Computed values

DFT-LDA run on PdMoSe4 [P2/m] finished: density of states within about 0.2 eV of the Fermi energy = 0.650 states/eV per atom
revPBE run on CaSn2Sb2 [I4/mmm], at 4 GPa finished: density of states within about 0.2 eV of the Fermi energy = 0.455 states/eV per atom
BLYP run on TiPdPt2Si3Ge [Pm] finished: density of states within about 0.2 eV of the Fermi energy = 0.499 states/eV per atom
DFT (PBE) run on Hf3TiN4 [Cmmm], +2% biaxial (100) strain at constant perpendicular cell length finished: density of states within about 0.2 eV of the Fermi energy = 0.387 states/eV per atom, E_strain = 16.35 meV atom⁻¹, mean in-plane normal stress in the tension-positive convention = 11.38 GPa
PBE+SOC run on PbHgTe2 [R-3m] finished: density of states within about 0.2 eV of the Fermi energy = 0.361 states/eV per atom, Fermi velocity averaged over the Fermi surface = 6.612 10⁵ m/s
DFT (PBEsol) run on L21 Ni2CuSn finished: density of states within about 0.2 eV of the Fermi energy = 0.539 states/eV per atom, Fermi velocity averaged over the Fermi surface = 6.227 10⁵ m/s, elastic tensor component C11 = 170.3 GPa, elastic tensor component C12 = 172.5 GPa, elastic tensor component C44 = 98.84 GPa
rSCAN run on ZrTaSi4 [F222], uniaxial strain ∥ [001]: +3% finished: density of states within about 0.2 eV of the Fermi energy = 0.240 states/eV per atom
r²SCAN+rVV10 run on LiTiO2 [R-3m] finished: density of states within about 0.2 eV of the Fermi energy = 0.525 states/eV per atom, Fermi velocity averaged over the Fermi surface = 2.904 10⁵ m/s
DFT (r2SCAN) run on MgNbPBr [Pmm2] finished: density of states within about 0.2 eV of the Fermi energy = 0.511 states/eV per atom, Fermi velocity averaged over the Fermi surface = 3.857 10⁵ m/s
DFT (PBE) run on CoAl2 [Cmmm], pressure: 10 GPa finished: density of states within about 0.2 eV of the Fermi energy = 0.387 states/eV per atom
PBE+D3(BJ) run on CaTe3 [P4/mmm] (remark: doubtful) finished: density of states within about 0.2 eV of the Fermi energy = 0.281 states/eV per atom
DFT (PBEsol) run on Ti [Fm-3m] finished: density of states within about 0.2 eV of the Fermi energy = 1.650 states/eV per atom, Fermi velocity averaged over the Fermi surface = 3.548 10⁵ m/s, Voigt–Reuss–Hill shear modulus = 35.25 GPa, polycrystalline Young's modulus (Hill) = 96.07 GPa, elastic tensor component C11 = 135.1 GPa, elastic tensor component C12 = 107.2 GPa; vs experiment: Ti (P63/mmc): shear modulus = 44.8 GPa (polycrystal, annealed), Young's modulus = 110 GPa (annealed)